We ran r²SCANh on BaZrSb2O6 (space group P-3m1) and found that its magnetization M is 0.00 μB per atom.